Crystal; Space group; Case; Theory; Result; expt.
KMgCl3; P4/mbm; -; r2SCAN+rVV10; average volume per atom 23.7 Å³/atom; -
Zn2Si2O3(BO3)2; P-4; -; r2SCAN+rVV10; net spin moment 0.00 μB/atom; -
Li2Mg4O5; #164; -; HSE06; net spin moment 0.00 μB/atom; -
CaLu2C6; #12; -; r2SCAN; net spin moment 0.00 μB/atom; -
Si2O(PO4)2; #148; -; r2SCAN; average volume per atom 12.8 Å³/atom; -
YAg5; #191; -; r2SCAN; net spin moment 0.00 μB/atom; -
LiMo6S8; #148; -; PBEsol; net spin moment 0.00 μB/atom; -
Cd6Ti6TeO20; #1; -; r2SCAN; average volume per atom 12.1 Å³/atom; -
HfNCl; Pmmn; -; HSE06+D3; computed band gap 3.29 eV; HfNCl (β, R-3m): band gap = 3.5 eV (indirect, approximate)
CuTaO2F2; #63; -; r2SCAN; average volume per atom 13.1 Å³/atom; -
NaLi(NO3)2; #148; -; r2SCAN; average volume per atom 10.7 Å³/atom; -
Rb2KScCl6; Fm-3m; -; r2SCAN, of the electrons alone, at long wavelengths; "birefringence Δn 0.000; refraction index 1.600"; -
CaZnIn; #194; -; r2SCAN; "width of the energy window where the principal components of Re ε differ in sign 0.10 eV; CIELAB chroma C*ab 12; CIE L* 82; color coordinate a* 1; b* 12; minimum plasma frequency over polarization directions 4.28 eV"; -
Rb2NiP2; #63; -; r2SCAN+rVV10; "mass density 3.70 g/cc; energy relative to the most stable decomposition products -37 meV atom⁻¹; cohesion energy 3.30 eV per atom"; -
Li2AgSb; #216; element: Sb; PBEsol, harmonic; "lowest Γ-point optical phonon frequency (PBEsol, negative if imaginary) 114 1/cm; ω_max(Γ) (PBEsol, no NAC) 312 1/cm; min ωph(q) over cell-doubling q (PBEsol, < 0 if imaginary) -15 1/cm; largest imaginary phonon frequency from PBEsol (shown as negative, 0 if none) -15 1/cm; maximum lattice vibrational frequency at the PBEsol level 364 1/cm"; -
Pd3ZnIn2; #123; -; r2SCAN; average volume per atom 16.3 Å³/atom; -